- AgNiIn$_2$ (P$\bar{6}$m2): PBEsol+DMFT max. long-lived d moment (PM state) 0.089 μB, maximum short-time (τ = 0) d-shell moment 0.947 μB, quasiparticle mass enhancement 1/Z 1.240
- PNBrCl (Cm), 2 + 2 superlattice: rev-vdW-DF2 V/N 25.2 Å³/atom
- AlGaN2 (P3m1), 1 + 1 superlattice: vdW-DF-cx v$_t$ (polycrystal) 4.867 km/s, Debye temperature derived from elastic moduli 721.0 K
- Pb$_2$CdHgS$_3$Se (R3m), 2 + 2 superlattice: DFT (PBEsol) ΔE$_f$ -0.40 eV atom⁻¹